Simulation summary

ZrGa2-type Al₂Ti, geometry optimized at the r²SCAN level, axis convention a < c < b
functional: LAK
a-axis ρ₀λ figure of merit in the constant-mean-free-path approximation: 14.7 ×10⁻¹⁶ Ω m²
(ρ₀λ)_b, constant mean free path: 19.8 ×10⁻¹⁶ Ω m²
resistivity–mean free path product for transport along c, constant-λ approximation: 24.3 ×10⁻¹⁶ Ω m²
ratio λ/⟨σ⟩ of mean free path to direction-averaged conductivity (constant λ): 18.8 ×10⁻¹⁶ Ω m²

CsCl-type ReTi, geometry optimized at the r²SCAN level
functional: HSE06
ρλ at constant λ: 6.28 ×10⁻¹⁶ Ω m²

tetragonal KAu₄In₂ intermetallic [I4/mcm, No. 140], geometry optimized at the r²SCAN level
functional: HSE06
a-axis ρ₀λ figure of merit in the constant-mean-free-path approximation: 28.8 ×10⁻¹⁶ Ω m²
resistivity–mean free path product for transport along c, constant-λ approximation: 10.6 ×10⁻¹⁶ Ω m²
ratio λ/⟨σ⟩ of mean free path to direction-averaged conductivity (constant λ): 18.3 ×10⁻¹⁶ Ω m²

hexagonal LaPd₂Ga₃ intermetallic [P6/mmm, No. 191], geometry optimized at the r²SCAN level
functional: LAK
a-axis ρ₀λ figure of merit in the constant-mean-free-path approximation: 10.9 ×10⁻¹⁶ Ω m²
resistivity–mean free path product for transport along c, constant-λ approximation: 17.6 ×10⁻¹⁶ Ω m²
ratio λ/⟨σ⟩ of mean free path to direction-averaged conductivity (constant λ): 12.5 ×10⁻¹⁶ Ω m²

cubic Cu₂HfIn intermetallic [Fm3̄m, No. 225]
functional: r²SCAN + spin-orbit coupling
remark: not checked against measurements
ρλ at constant λ: 12.6 ×10⁻¹⁶ Ω m²

orthorhombic scandium platinum germanide (ScPtGe) [Pnma, No. 62], r2SCAN-relaxed structure, b < a < c
functional: r2SCAN
a-axis ρ₀λ figure of merit in the constant-mean-free-path approximation: 20.9 ×10⁻¹⁶ Ω m²
(ρ₀λ)_b, constant mean free path: 11.4 ×10⁻¹⁶ Ω m²
resistivity–mean free path product for transport along c, constant-λ approximation: 29.0 ×10⁻¹⁶ Ω m²
ratio λ/⟨σ⟩ of mean free path to direction-averaged conductivity (constant λ): 17.6 ×10⁻¹⁶ Ω m²

cubic ScRh₃ intermetallic [Pm3̄m, No. 221]
functional: LAK
remark: not checked against measurements
ρλ at constant λ: 7.68 ×10⁻¹⁶ Ω m²

HfRhSi [Pnma], r2SCAN structure, axes b < a < c
functional: r2SCAN
a-axis ρ₀λ figure of merit in the constant-mean-free-path approximation: 21.4 ×10⁻¹⁶ Ω m²
(ρ₀λ)_b, constant mean free path: 15.4 ×10⁻¹⁶ Ω m²
resistivity–mean free path product for transport along c, constant-λ approximation: 14.3 ×10⁻¹⁶ Ω m²
ratio λ/⟨σ⟩ of mean free path to direction-averaged conductivity (constant λ): 16.5 ×10⁻¹⁶ Ω m²